First-principles data

DFT (PBEsol) predicts that Y2Ni4AlSi3 (#115) has a dω/dP of the highest-frequency Γ-point mode of 5.05 cm⁻¹ per GPa, a Grüneisen constant of the highest-wavenumber vibration at the Brillouin zone centre of 1.97, a pressure-induced shift rate of the highest-frequency Raman peak of 5.05 cm⁻¹ per GPa, a minimum Grüneisen parameter of zone-center modes above 50 cm⁻¹ of 1.43, a B (hydrostatic compression) of 145 GPa and a maximum zone-center phonon frequency without the nonanalytic correction of 371 1/cm.